Computed values

With r2SCAN+U, we obtain for Mn2RhGeO6 (space group No. 146) an energy of the lowest non-ferromagnetic order relative to the ferromagnetic state of 9.7 meV per magnetic atom.
Calculations on InUNS2 (space group No. 129) with DFT (r2SCAN) yield a mean atomic volume of 19.3 Å3/atom.
With DFT (r2SCAN), we obtain for intermetallic BaTlSn (space group No. 194) a mean atomic volume of 35.7 Å3/atom.
With r2SCAN+rVV10, we obtain for lanthanum oxyiodide (space group No. 166) a ρ of 5.77 g/cm^3, a decomposition energy ΔE_d (compound minus competing phases) of 138 meV/atom and an atomisation energy per atom of 5.81 eV/atom.